Zr3Ti3Ge2P (#189)
functional: r2SCAN
lattice parameter a: 6.976 Å
c: 3.741 Å

Y2Cu2GeSn (P3m1), (11-20) surface, 4.4 Å film
functional: r2SCAN+SOC
ionisation energy: 3.49 eV

KNaZnO2 (#15)
functional: HSE06
enthalpy of formation: -1.38 eV atom⁻¹

Pb5SnS3Se3 (#6)
functional: PBEsol0
calculated largest E_g near the Fermi energy: 1.065 eV
calculated ε(lowest unoccupied) − ε(highest occupied): 1.065 eV

NaGeF2Br (#11)
functional: r2SCAN
electron band mass: 0.85 m₀

Zr2TaSiC4 (#156), substitutional gallium on the silicon site, 1 in 4
functional: AM05
remark: doubtful: it includes the strain energy of another functional's geometry
ΔE_sub: 0.33 eV

BaRu2As2, (101) film, about 8 Å thick (on the ordered crystal's own axes), with Bi for the outermost As
functional: PBEsol
nearest-neighbor distance averaged over all atoms: 2.617 Å
vertical height h between the lowest and highest atoms: 7.577 Å
shortest interatomic distance between a substituted site and the remainder of the film: 2.641 Å

Ba2Au6ZnGa (#166)
functional: PBEsol
calculated E_gap: 0.00 eV